Calculated properties

We ran DFT (LDA) on LiY3S3Te2 (#189) and found that its hole effective mass (harmonic mean over directions) is 0.575 m_e. We ran DFT-PBEsol on a substitutional W impurity at the Mo site (site 1 of 2) in δ-molybdenum mononitride (#186) (substituted fraction x = 1/16) and found that its substitution energy is 0.36 eV. When neutral H at an interstitial site in cubic perovskite rubidium zinc fluoride (35-site supercell, all Δμ = 0 relative to the elemental phases) is calculated with MACE-MPA-0 (machine-learned potential), the formation enthalpy is 0.94 eV. We ran DFT-PBE on P substituting for Sn in SnGe5Si2 (P3m1) (1 in 4) and found that its length of lattice vector a is 4.063 Å, its c-axis length is 13.38 Å, its ⟨dNN⟩ (dopant site, 4-fold coordination) is 2.452 Å and its change in average atomic volume is -1.730 %.